DFT results

Fe4Ir3Al [Pmmm]; r2SCAN meta-GGA; theoretical density 13.08 g/cm³; energy relative to competing phases 14 meV/atom; E_coh 5.84 eV/atom; DOS(EF) 0.22 per eV per atom